First-principles data

Crystal	Symmetry	System	Method	Remark	Result
4H-SiC	-	C–P complex ($\mathrm{C_{Si}}$–$\mathrm{P_{Si}}$), 4H polytype, charge +1, C1 symmetry, local vibrational mode: the 5th highest of 7, mostly of atoms other than the defect's C and P, in a phonon gap	DFT (r2SCAN)	its lab check passed, but had no case like this	harmonic vibrational wavenumber 694 cm-1; vibrational frequency in the harmonic approximation with the defect's C labelled as ¹³C rather than ¹²C 692 cm-1
hexagonal La2O3	P-3m1	Zr on La's site next to interstitial O, charge -1, C3 but nearly C3v symmetry, local vibrational mode: the highest of 2, an asymmetric Zr-O-O stretch	HSE06 at r2SCAN's lattice	its lab check passed, but had no case like this	harmonic vibrational wavenumber 747 cm-1
a-Al$_2$O$_3$ surface at a coverage of 7.2 OH/nm²	-	band of the bend of OH bonded to two Al (the 4th highest in wavenumber of 6 such; one mode per cell), 1.1 nm² per periodic cell	DFT (PBEsol)	such values missed their lab check in r2SCAN+rVV10; one small patch, and a learned potential made the glass	ω$_{harm}$ 991 cm-1
α-cristobalite SiO2(101) with 4.9 single silanols per nm²	-	gain peak (mostly the umbrella of CH3 bonded to C) in the infrared difference spectrum (after less before, reacting groups only, field normal to the surface, 20 cm-1 line width) of the step O-H* + Mo(NtBu)2(NMe2)2 → O-Mo(NtBu)2(NMe2)* + HNMe2, 1.6 nm² cell	r2SCAN+rVV10	such values missed their lab check in r2SCAN+rVV10; the product may have lower forms	ω$_{harm}$ 1370 cm-1
Si(001)-(2×1):H surface (termination intact outside the sites involved)	-	band of the Si-H stretch of SiH2 bonded to C and Ge (2 modes per cell) at the reacting site after the step SiH3CH3(g) → SiH2CH3* + H* (at the two atoms of one dimer (bare Ge and bare Ge)), 2.4 nm² per periodic cell	rev-vdW-DF2	the product may have lower forms	intensity-weighted average harmonic wavenumber 2115 cm-1
gaseous FeCl3⁻	-	quintet, anion of: iron trichloride	ωB97X-D3(BJ)	-	ω$_{harm}$ (mode 1 of 6, numbered by increasing wavenumber) 92 cm-1; ω$_{harm}$ (mode 2 of 6, numbered by increasing wavenumber) 94 cm-1; ω$_{harm}$ (mode 3 of 6, numbered by increasing wavenumber) 119 cm-1; ω$_{harm}$ (mode 4 of 6, numbered by increasing wavenumber) 293 cm-1; ω$_{harm}$ (mode 5 of 6, numbered by increasing wavenumber) 371 cm-1; ω$_{harm}$ (mode 6 of 6, numbered by increasing wavenumber) 371 cm-1
clean Si0.75Ge0.25(001)-2×1	-	gain peak (mostly the Ge-H stretch of GeH3 bonded to Si) in the infrared difference spectrum (after less before, reacting groups only, field normal to the surface, 20 cm-1 line width) of the step GeH4(g) → GeH3* + H* (at the two atoms of one dimer (bare Si and bare Si)), 2.4 nm² per periodic cell	r2SCAN+rVV10	the product may have lower forms	ω$_{harm}$ 2134 cm-1
m-HfO$_2$	-	vacancy–H complex ($\mathrm{Va_{Hf}}$–$\mathrm{H_{i}}$), charge -1, at a 3-fold site of O, C1 symmetry, local vibrational mode: the 3rd highest of 3, shared by the defect's O and H	DFT (r2SCAN)	its lab check passed, but had no case like this; the structure may be metastable in r2SCAN; the structure changed as it relaxed	harmonic vibrational wavenumber 889 cm-1; harmonic wavenumber after ¹⁶O → ¹⁸O isotopic substitution of the defect's oxygen 870 cm-1; harmonic LVM frequency (¹⁸O instead of ¹⁶O on one atom 1.47 Å away from the defect oxygen) 874 cm-1
clean Ge(001)-2×1	-	band of the Si-H stretch of SiH3 bonded to Si (the lower in wavenumber of 2 such; one mode per cell) at the reacting site after the step Si2H6(g) → Si2H5* + H* (at neighbouring atoms of two dimers in one row (bare Ge and bare Ge)), 2.6 nm² cell	rev-vdW-DF2	the product may have lower forms	ω$_{harm}$ 2054 cm-1
β-Si$_3$N$_4$(0001) surface terminated with 6.0 NH$_2$ and 6.0 NH per nm²	-	band of the twist of NH2 bonded to two Si (mixed with the Mo-N stretch of N bonded to Mo and Si; Si-N stretch of N bonded to Mo and Si; the lower in wavenumber of 2 such; one mode per cell) at the reacting site after the step N-MoF5* + NH3 → N-MoF4(NH2)* + HF (earlier: MoF6 binds at N-H and loses F as HF; one surface proton had also moved), 1.5 nm² per periodic cell	rev-vdW-DF2	such values missed their lab check in r2SCAN+rVV10; the product may have lower forms	ω$_{harm}$ 1058 cm-1
gaseous MoOI2⁻	-	doublet, anion of: diiodooxomolybdenum	ωB97X-D3(BJ)	-	ω$_{harm}$ (mode 1 of 6, numbered by increasing wavenumber) 50 cm-1; ω$_{harm}$ (mode 2 of 6, numbered by increasing wavenumber) 106 cm-1; ω$_{harm}$ (mode 3 of 6, numbered by increasing wavenumber) 156 cm-1; ω$_{harm}$ (mode 4 of 6, numbered by increasing wavenumber) 175 cm-1; ω$_{harm}$ (mode 5 of 6, numbered by increasing wavenumber) 277 cm-1; ω$_{harm}$ (mode 6 of 6, numbered by increasing wavenumber) 1076 cm-1
pristine Ru(0001) slab	-	band of the Si-C stretch of CH3 bonded to Si (mixed with the rock of CH3 bonded to Ru and Si; one mode per cell) at the reacting site before the step Cl* + SiMe3* → SiMe3Cl (earlier: SiMe3Cl dissociates at its bond to Cl), 1.0 nm² per periodic cell	r2SCAN+rVV10	such values missed their lab check in r2SCAN+rVV10	ω$_{harm}$ 666 cm-1
AlN(10-10), with one NH2 on each top Al and one H on each top N	-	band of the bend of NH bonded to three Al (the higher in wavenumber of 2 such; one mode per cell) at the reacting site after the step N-H* + MoO2Cl2 → N-MoO2Cl* + HCl, 0.9 nm² cell	DFT (PBEsol)	the product may have lower forms	ω$_{harm}$ 1025 cm-1
2H-MoS$_2$	-	O–vacancy complex ($\mathrm{O_{S}}$–$\mathrm{Va_{S}}$), 2H polytype, at the measured lattice, charge 0, C3v symmetry, local vibrational mode: the highest of 2	DFT (r2SCAN)	-	harmonic vibrational wavenumber 580 cm-1; harmonic wavenumber after ¹⁶O → ¹⁸O isotopic substitution of the defect's oxygen 554 cm-1
beta-Ga$_2$O$_3$	-	C–N complex ($\mathrm{C_{O}}$–$\mathrm{N_{O}}$), charge +3, at a 3-fold site of O, C1 symmetry, local vibrational mode: the highest of 2, shared by the defect's C and N	HSE06 at r2SCAN's lattice	its lab check passed, but had no case like this; the structure may be metastable in r2SCAN	harmonic vibrational wavenumber 1541 cm-1